{"compound": "AlN", "system": "substitutional B on the Al site complexed with substitutional Y on the Al site, charge -1, spin 1/2, about Cs symmetry, nucleus: N with 1 B at 1.52 Å, 2 Al at 1.86 Å and 1 Y at 2.17 Å, 1.52 Å from the atom with the most spin", "method": "r²SCAN on HSE06 geometries", "remark": "in a test radical the isotropic part was over 25% off the all-electron value", "a_iso(¹⁴N) [MHz]": 5.45, "nitrogen-14 anisotropic hyperfine parameter (A∥ − a)/2 [MHz]": 2.43}
{"compound": "zinc-blende BN", "system": "B-site vacancy complexed with an interstitial H atom, charge +1, spin 3/2, about C3v symmetry, nucleus: N with 3 B at 1.53 Å, with the most spin, mean of 3 alike", "method": "PBEsol on HSE06 geometries", "remark": "a state with opposed spins is lower; not HSE06's ground state; not a gapped ground state in this method", "a_iso(¹⁴N) [MHz]": 7.57, "nitrogen-14 anisotropic hyperfine parameter (A∥ − a)/2 [MHz]": 8.76, "e²Qq/h (¹⁴N) [MHz]": 1.39, "Voronoi spin population of the atom [electrons]": 0.507}
{"compound": "wurtzite GaN", "space_group": "P63mc", "system": "In on Ga's site next to a vacancy of Ga, charge -2, spin 1/2, about Cs symmetry, nucleus: N with 2 Ga at 1.90 Å and 1 In at 2.07 Å, with the most spin", "method": "PBEsol on HSE06 geometries", "a_iso(¹⁴N) [MHz]": 24.6, "nitrogen-14 anisotropic hyperfine parameter (A∥ − a)/2 [MHz]": 25.9, "e²Qq/h (¹⁴N) [MHz]": 1.89, "Voronoi spin population of the atom [electrons]": 0.570}